Calculated properties

At the DFT (PBEsol) level, Ba2Sr3Pd in Immm shows a lowest zone-centre optic mode frequency (negative when imaginary) of 29.90 cm⁻¹.
According to DFT (PBEsol), NaBaAs in P63/mmc has a lowest zone-centre optic mode frequency (negative when imaginary) of 68.55 cm⁻¹.